First-principles data

With HSE06 on r2SCAN geometries, we obtain for an O atom (bonded to 1 Ga and 3 Zn; to 1 Ga and 2 Zn without the defect; 2.46 Å from the defect) at interstitial H (charge -1; as H on metal; nearest metals Zn at 1.7 Å, Zn at 1.7 Å, Zn at 2.4 Å, Zn at 2.5 Å and Zn at 3.0 Å) in a-InGaZnO₄ model prepared by cooling at 270 K/ps (remark: such values missed their lab check; a learned potential made the glass; usually not the lowest form at this charge) a nuclear quadrupole coupling constant C_Q of ¹⁷O of -3.76 MHz.